First-principles data

formula  system  functional  remark  ΔRA relative to the clean boundary [fΩ m²]  area-specific resistance [fΩ m²]  mean reflection coefficient for electrons [%]  conductance per area from the Landauer formula [×10¹⁵ S/m²]
fluorite CoSi₂ Σ11 (113)[1-10] symmetric tilt boundary with Zn replacing Co  areal solute density 1.07 atoms/nm²  LAK + Landauer transport  the same calculation in r2SCAN missed its lab check on pure metals' clean boundaries; may not be converged  0.47  2.53  66.8  0.2636